Simulation summary

W2Ag (P-3m1), (11-20) surface, 9.3 Å film by DFT (r2SCAN) → E_vac − EF 4.9 eV
NaLiCO3 (C2/m) by DFT-PBE → mean Na–neighbor distance (6 nearest neighbors) 2.385 Å, mean Li–neighbor distance (6 nearest neighbors) 2.350 Å
In2PSb (11-20) (R-3m), 6.0 Å film by DFT-PBE → DOS near EF (about ±0.2 eV) 0.674 states/eV per atom
hcp Cu (10-11) (P63/mmc), 5.9 Å film by DFT-PBEsol → DOS near EF (about ±0.2 eV) 0.336 states/eV per atom
ScB7N8 (Cm), neutral N vacancy (site 5 of 8), 48-atom cell by rev-vdW-DF2 → theoretical HOMO-LUMO energy gap ΔEHL 0.000 eV
PdNiGaAs (100) (Pmn21), 3.5 Å film by r²SCAN+rVV10 → E_vac − EF 4.6 eV
ZrN (10-10) (P63/mmc), 5.5 Å film by DFT-PBE → E_vac − EF 3.9 eV [measured: ZrN (Fm-3m): work function 3.9 eV]
SrTiO3 (Pm), vanadium atom occupying a Ti lattice site, 1 in 6 by HSE03 (remark: doubtful) → theoretical maximum bandgap in the neighbourhood of the Fermi energy 1.687 eV [measured: undoped SrTiO3 (Pm-3m): band gap 3.2 eV (bulk)]